Computed values

formula	case	method	remark	result
amorphous indium gallium zinc oxide with an atomic ratio of In:Ga:Zn = 1:1:2	O atom (bonded to 2 In and 2 Zn; to 1 In and 3 Zn without the defect; 3.24 Å from the defect) at an O vacancy with one H 3.7 Å away (charge -1; as H on metal; the missing O was bonded to 2 Ga and 1 Zn; the metals nearest to the vacant site are Zn at 1.4 Å, In at 1.9 Å, Zn at 2.3 Å, Ga at 3.0 Å and Zn at 3.3 Å)	HSE06 on r²SCAN geometries	such values missed their lab check; a learned potential made the glass; metals trap two of the electrons, and in HSE06 such forms are almost never as stable as charge +1	¹⁷O C_Q 4.35 MHz
amorphous-phase In₂O₃	O atom (bonded to 4 In; 3.37 Å from the defect) at an O vacancy holding one H (charge +1; as H on metal; the missing O was bonded to 4 In; nearest metals In at 2.0 Å, In at 2.4 Å, In at 2.5 Å, In at 2.6 Å and In at 3.4 Å)	HSE06 on r²SCAN geometries	such values missed their lab check; a learned potential made the glass; the sign means little, as η is near 1	¹⁷O C_Q 1.28 MHz
amorphous Ga-Zn oxide (Ga:Zn = 1:1)	O atom (bonded to 2 Ga and 1 Zn; 2.76 Å from the defect) at interstitial H (charge -1; as H on metal; nearest metals Ga at 1.6 Å, Zn at 1.7 Å, Zn at 2.7 Å, Ga at 2.7 Å and Ga at 3.2 Å)	r2SCAN	such values missed their lab check; a learned potential made the glass; usually not the lowest form at this charge; includes a lasting rearrangement of the glass	¹⁷O C_Q 5.57 MHz; electric field gradient asymmetry parameter 0.61
a-GaZnO (Ga:Zn = 2:1)	O atom (bonded to 2 Ga and 1 Zn at 1.83 to 1.95 Å) (the 3rd highest in coupling of 4 such), pristine, quenched model 6	r²SCAN with semicore states	such values missed their lab check; a learned potential made the glass	¹⁷O C_Q 5.27 MHz
amorphous indium gallium zinc oxide with an atomic ratio of In:Ga:Zn = 3:2:1	O atom (bonded to 3 In and 1 Zn; 3.39 Å from the defect) at an O vacancy holding one H (charge +1; as H on metal; the missing O was bonded to 4 In; nearest metals In at 2.0 Å, In at 2.2 Å, In at 2.2 Å, In at 2.3 Å and Ga at 3.3 Å)	LAK on r²SCAN geometries	such values missed their lab check; a learned potential made the glass; the sign means little, as η is near 1	¹⁷O C_Q -1.13 MHz
a-InZnO (In:Zn = 1:1)	O atom (bonded to 4 In; 2.46 Å from the defect) at an O vacancy with one H 3.4 Å away (charge -1; as H on metal; the missing O was bonded to 3 In and 1 Zn; the metals nearest to the vacant site are Zn at 1.6 Å, In at 1.9 Å, In at 1.9 Å, In at 2.8 Å and In at 3.4 Å)	LAK on r²SCAN geometries	such values missed their lab check; a learned potential made the glass; it may ionize in a larger cell; metals trap two of the electrons, and in HSE06 such forms are almost never as stable as charge +1	¹⁷O C_Q 2.27 MHz
a-GaZnO (Ga:Zn = 1:2)	O atom (bonded to 1 Ga and 3 Zn; 2.94 Å from the defect) at an O vacancy holding one H (charge +1; as H on metal; the missing O was bonded to 1 Ga and 3 Zn; nearest metals Ga at 1.8 Å, Zn at 2.3 Å, Zn at 2.4 Å, Zn at 2.5 Å and Zn at 3.6 Å)	HSE06 on r²SCAN geometries	such values missed their lab check; a learned potential made the glass; the sign means little, as η is near 1	¹⁷O C_Q -1.46 MHz
a-InZnO (In:Zn = 1:2)	O atom (bonded to 3 In and 1 Zn at 2.07 to 2.33 Å), pristine, quenched model 7	LAK on r²SCAN geometries	such values missed their lab check; a learned potential made the glass	¹⁷O C_Q -1.32 MHz
a-GaZnO (Ga:Zn = 5:1)	O atom (bonded to 3 Ga at 1.84 to 2.05 Å), pristine, quenched model 8	r²SCAN with semicore states	such values missed their lab check; a learned potential made the glass	¹⁷O C_Q 5.16 MHz
a-InZnO (In:Zn = 2:1)	O atom (bonded to 2 In and 2 Zn; 4.00 Å from the defect) at an O vacancy (charge 0; the missing O was bonded to 1 In and 2 Zn; nearest metals Zn at 1.7 Å, In at 1.8 Å, Zn at 2.4 Å, In at 3.5 Å and In at 3.5 Å)	HSE06 on r²SCAN geometries	such values missed their lab check; a learned potential made the glass; includes a lasting rearrangement of the glass	¹⁷O C_Q -1.91 MHz
a-InGaO (In:Ga = 2:1)	O atom (bonded to 1 In and 2 Ga at 1.89 to 2.12 Å), pristine, quenched model 3	r²SCAN with semicore states	such values missed their lab check; a learned potential made the glass	¹⁷O C_Q 5.41 MHz
amorphous indium gallium zinc oxide with an atomic ratio of In:Ga:Zn = 2:1:3	O atom (bonded to 2 In and 1 Zn; 3.67 Å from the defect) at interstitial H (charge -1; as H on metal; nearest metals Zn at 1.7 Å, In at 1.9 Å, Zn at 2.9 Å, Zn at 3.4 Å and Ga at 3.5 Å)	LAK on r²SCAN geometries	such values missed their lab check; a learned potential made the glass; usually not the lowest form at this charge; includes a lasting rearrangement of the glass	¹⁷O C_Q -4.81 MHz
amorphous In-Ga-Zn oxide (In:Ga:Zn = 1:2:1)	O atom (bonded to 2 Ga and 2 Zn; 2.89 Å from the defect) at an O vacancy with one H 3.9 Å away (charge -1; as H on metal; the missing O was bonded to 2 Ga and 1 Zn; the metals nearest to the vacant site are Ga at 1.3 Å, Ga at 2.1 Å, In at 2.1 Å, Ga at 3.3 Å and Ga at 3.4 Å)	r2SCAN	such values missed their lab check; a learned potential made the glass; metals trap two of the electrons, and in HSE06 such forms are almost never as stable as charge +1; the sign means little, as η is near 1	¹⁷O C_Q 2.68 MHz; electric field gradient asymmetry parameter 0.91
a-InZnO (In:Zn = 1:5)	O atom (bonded to 2 In and 1 Zn; 3.92 Å from the defect) at interstitial H (charge -1; as a hydroxyl; nearest metals Zn at 2.4 Å, Zn at 2.5 Å, Zn at 2.7 Å, Zn at 2.8 Å and Zn at 2.8 Å)	LAK on r²SCAN geometries	such values missed their lab check; a learned potential made the glass; it may ionize in a larger cell; metals trap two of the electrons, and in HSE06 such forms are almost never as stable as charge +1	¹⁷O C_Q 4.87 MHz
amorphous indium gallium zinc oxide with an atomic ratio of In:Ga:Zn = 10:1:1	O atom (bonded to 2 In and 1 Ga at 1.89 to 2.12 Å), pristine, quenched model 7	LAK on r²SCAN geometries	such values missed their lab check; a learned potential made the glass	¹⁷O C_Q 3.77 MHz
amorphous indium gallium zinc oxide with an atomic ratio of In:Ga:Zn = 2:1:1	O atom (bonded to 1 In, 2 Ga and 1 Zn; 2.91 Å from the defect) at interstitial H (charge -1; as H on metal; nearest metals In at 1.8 Å, In at 1.9 Å, Zn at 2.7 Å, Zn at 3.0 Å and In at 3.2 Å)	r2SCAN	such values missed their lab check; a learned potential made the glass; usually not the lowest form at this charge	¹⁷O C_Q -1.16 MHz; electric field gradient asymmetry parameter 0.58
amorphous indium gallium zinc oxide with an atomic ratio of In:Ga:Zn = 4:1:1	O atom (bonded to 2 In and 1 Ga; 3.11 Å from the defect) at an O vacancy (charge +2; the missing O was bonded to 2 In, 1 Ga and 1 Zn; nearest metals Zn at 2.2 Å, Ga at 2.3 Å, In at 2.5 Å, In at 2.5 Å and Ga at 3.2 Å)	LAK on r²SCAN geometries	such values missed their lab check; a learned potential made the glass; includes a lasting rearrangement of the glass	¹⁷O C_Q 5.06 MHz
amorphous-phase Ga₂O₃	O atom (neighbours Ga at 1.78 Å (which has 4 O), Ga at 1.82 Å (4 O); 2.41 Å from the defect) at interstitial H (charge -1; as H on metal; nearest metals Ga at 1.6 Å, Ga at 1.8 Å, Ga at 2.8 Å, Ga at 2.9 Å and Ga at 3.0 Å)	HSE06 on r²SCAN geometries	such values missed their lab check; a learned potential made the glass; usually not the lowest form at this charge	¹⁷O C_Q -6.11 MHz; electric field gradient asymmetry parameter 0.61
amorphous In-Ga-Zn oxide (In:Ga:Zn = 1:4:1)	O atom (bonded to 2 In and 2 Ga; 3.51 Å from the defect) at interstitial H (charge -1; as a hydroxyl; nearest metals Ga at 2.3 Å, Ga at 2.5 Å, Ga at 2.5 Å, Ga at 2.6 Å and Ga at 2.7 Å)	HSE06 on r²SCAN geometries	such values missed their lab check; a learned potential made the glass; it may ionize in a larger cell; metals trap two of the electrons, and in HSE06 such forms are almost never as stable as charge +1	¹⁷O C_Q -1.58 MHz
a-InGaO (In:Ga = 3:1)	O atom (bonded to 1 In and 2 Ga at 1.84 to 2.15 Å), pristine, quenched model 6	LAK on r²SCAN geometries	such values missed their lab check; a learned potential made the glass	¹⁷O C_Q 3.99 MHz
a-InGaO (In:Ga = 1:1)	O atom (bonded to 2 In and 2 Ga at 1.94 to 2.21 Å) (the lower in coupling of 2 such), pristine, quenched model 8	r²SCAN with semicore states	such values missed their lab check; a learned potential made the glass	¹⁷O C_Q 2.62 MHz
amorphous indium gallium zinc oxide with an atomic ratio of In:Ga:Zn = 2:3:1	O atom (neighbours Zn at 1.93 Å (which has 4 O), In at 2.08 Å (4 O), In at 2.10 Å (5 O); 2.38 Å from the defect) at an O vacancy holding two H (charge 0; as two H on metals; the missing O was bonded to 2 In and 1 Ga; nearest metals Ga at 1.8 Å, In at 2.1 Å, In at 2.5 Å, Ga at 3.0 Å and Zn at 3.0 Å)	LAK on r²SCAN geometries	such values missed their lab check; a learned potential made the glass	¹⁷O C_Q 4.29 MHz; electric field gradient asymmetry parameter 0.22
amorphous indium gallium zinc oxide with an atomic ratio of In:Ga:Zn = 3:1:1	O atom (bonded to 2 In and 2 Ga; 3.60 Å from the defect) at an O vacancy with one H 2.2 Å away (charge -1; as H on metal; the missing O was bonded to 2 In and 1 Zn; the metals nearest to the vacant site are In at 1.6 Å, Zn at 1.7 Å, In at 2.4 Å, Ga at 3.3 Å and In at 3.5 Å)	r2SCAN	such values missed their lab check; a learned potential made the glass; it may ionize in a larger cell; metals trap two of the electrons, and in HSE06 such forms are almost never as stable as charge +1; the sign means little, as η is near 1	¹⁷O C_Q 1.65 MHz; electric field gradient asymmetry parameter 0.91
amorphous indium gallium zinc oxide with an atomic ratio of In:Ga:Zn = 1:1:4	O atom (of a hydroxyl; neighbours Zn at 2.04 Å (which has 4 O), Ga at 2.07 Å (5 O), Zn at 2.31 Å (4 O); H at 0.988 Å; 0.99 Å from the defect) at interstitial H (charge -1; as a hydroxyl; nearest metals Zn at 2.4 Å, Ga at 2.6 Å, Zn at 2.6 Å, Ga at 2.7 Å and Zn at 2.8 Å)	r2SCAN	such values missed their lab check; a learned potential made the glass; the structure isn't a minimum in HSE06; it may ionize in a larger cell; metals trap two of the electrons, and in HSE06 such forms are almost never as stable as charge +1; includes a lasting rearrangement of the glass	¹⁷O C_Q 5.06 MHz; electric field gradient asymmetry parameter 0.73